Computed values

* CuFeF6 [Fm-3m]: hybrid DFT (HSE06) maximum absolute site-projected moment within Fe spheres 4.04 Bohr magnetons, maximum absolute site-projected moment within Cu spheres 1.28 Bohr magnetons